Simulation summary

Compound	System	Method	Remark	Decadic logarithm of the complexation constant at 25 °C
aqueous equilibrium [Co(H2O)6]²⁺ + P2O7⁴⁻ ⇌ [Co(P2O7)(H2O)4]²⁻ + 2 H2O	ligand, in any protonation state: pyrophosphate	r2SCAN-D4/SMD//B3LYP-D4 with 12 explicit outer waters	the same calculation in ωB97M-V/SMD missed its lab check; the method's mean absolute error on like measurements is 1.9 log units	13.9